- α-cristobalite SiO<sub>2</sub>(101) surface with 4.9 single silanol groups per nm², band of the O-H stretch of OH bonded to Hf and Si (one mode per cell) at the reacting site after the step O-H* + Hf(NEt2)4 → O-Hf(NEt2)3* + HNEt2, A<sub>cell</sub> = 1.6 nm²: PBEsol (remark: not checked against measurements; the product may have lower forms) IR intensity per cell with the field normal to the surface 31 km/mol